Computed values

diamond cubic elemental silicon, Cr interstitial, charge +1, spin 5/2, about Td symmetry, nucleus: Si with 4 Si at 2.33 to 2.35 Å, 4.8 Å from the atom with the most spin, mean of 4 alike | DFT-HSE06 | Voronoi atomic spin population ρ: 0.009 electrons | PAW-sphere s spin population of the atom: 0.002 electrons | p-orbital spin population in the atom's PAW sphere: -0.001 electrons | integrated d spin density inside the atomic PAW sphere: 0.002 electrons
4H-carborundum (space group P63mc), C monovacancy adjacent to a P atom occupying a Si lattice site, 4H polytype, charge +2, spin 1/2, on the quasi-cubic site of C and the quasi-cubic site of Si, about C3v symmetry, nucleus: P with 3 C at 1.81 Å, part of the defect and with the most spin | DD-PBE0 on HSE06 geometries | Voronoi atomic spin population ρ: 0.343 electrons